monoclinic MgCdTe$_{2}$ (C2/m), point defect Mg$_{Cd}^{×}$, 48-site supercell, all Δμ = 0 relative to the elemental phases | PBEsol | defect formation enthalpy ΔH$_{f}$ -1.12 eV
monoclinic Hf$_{3}$TaNb$_{3}$C$_{7}$ (Cm), point defect Va$_{Nb}^{×}$ (site 3 of 3), 42-site supercell, all Δμ = 0 relative to the elemental phases | MACE-MPA-0 (machine-learned potential) | defect formation enthalpy ΔH$_{f}$ 6.29 eV
tetragonal CaMg$_{6}$ZnO$_{8}$ (P4/mmm), point defect Va$_{Mg}^{×}$ (site 3 of 3), 32-site supercell, all Δμ = 0 relative to the elemental phases | SevenNet-0 (machine-learned potential) | defect formation enthalpy ΔH$_{f}$ 7.05 eV
monoclinic TaTe$_{3}$ (P2$_{1}$/m), point defect Va$_{Ta}^{×}$ (site 1 of 2), 32-atom supercell, Ta-rich conditions | PET-OMat-S+D3(BJ) (machine-learned potential) | defect formation enthalpy ΔH$_{f}$ 2.11 eV
orthorhombic Si$_{4}$C$_{3}$Ge (Pmc2$_{1}$), point defect Va$_{Si}^{×}$ (next to 3 C), 32-site supercell, all Δμ = 0 relative to the elemental phases | BEEF-vdW | defect formation enthalpy ΔH$_{f}$ 3.26 eV
rhombohedral La$_{2}$PbI$_{2}$ (R$\bar{3}$m), point defect I$_{Pb}^{×}$, 35-site supercell, all Δμ = 0 relative to the elemental phases | rVV10 | defect formation enthalpy ΔH$_{f}$ -1.41 eV
orthorhombic In$_{3}$Al$_{3}$P$_{5}$As (Pmm2), point defect Va$_{P}^{×}$ (site 3 of 5), 24-site supercell, all Δμ = 0 relative to the elemental phases | r2SCAN | defect formation enthalpy ΔH$_{f}$ 4.44 eV
rhombohedral Mo$_{2}$Cr$_{3}$Fe (R$\bar{3}$m), point defect Va$_{Cr}^{×}$, 24-site supercell, all Δμ = 0 relative to the elemental phases | r2SCAN (remark: doubtful: it includes the strain energy of another functional's geometry) | defect formation enthalpy ΔH$_{f}$ 0.59 eV
Mg3Sn5O8 (Pm), neutral Sn vacancy (site 4 of 5), 32-atom cell, from the pure elements | HSE06+D3(BJ) (remark: doubtful: it includes the strain energy of another functional's geometry) | defect formation enthalpy ΔH$_{f}$ 2.58 eV
monoclinic HfGe$_{2}$Si$_{3}$N$_{8}$ (C2/m), point defect Ge$_{Si}^{×}$ (4-fold site), 56-site supercell, all Δμ = 0 relative to the elemental phases | MACE-MPA-0 (machine-learned potential) | defect formation enthalpy ΔH$_{f}$ 1.74 eV
trigonal TaNb$_{2}$N$_{3}$ (P$\bar{3}$m1), point defect Va$_{N}^{×}$ (site 1 of 4), 48-site supercell, all Δμ = 0 relative to the elemental phases | r2SCAN | defect formation enthalpy ΔH$_{f}$ 3.29 eV
ScGa3Al2N6 (R3), neutral Ga interstitial, 48-atom cell, from the pure elements | LDA (remark: doubtful: it includes the strain energy of another functional's geometry) | defect formation enthalpy ΔH$_{f}$ 6.81 eV